DFT results

orthorhombic LaPdGa2 intermetallic [Cmcm, No. 63] by r²SCAN-L => N(E) within ~0.4 eV of E_F 0.646 states/eV per atom
tetragonal strontium nickel ruthenium silicide (SrNiRuSi2) [I-4m2, No. 119] by GGA-PBEsol => average volume per atom 16.8 Å³/atom
tetragonal Mn2AlGa intermetallic [P4/mmm, No. 123] by PET-OMat-S (machine-learned potential) => average volume per atom 13.3 Å³/atom
Al2SeSCl2 [Pm] by HSE06+D3 => strong-absorption edge at α = 10 × 10⁴ cm⁻¹ 5.464 eV, power reflection coefficient at 589 nm 10.63 %, real part of the complex refractive index at 589 nm 1.967, optical extinction coefficient at a wavelength of 589 nm 0.000, real part of the complex refractive index at 193 nm 2.847, optical extinction coefficient at a wavelength of 193 nm 0.682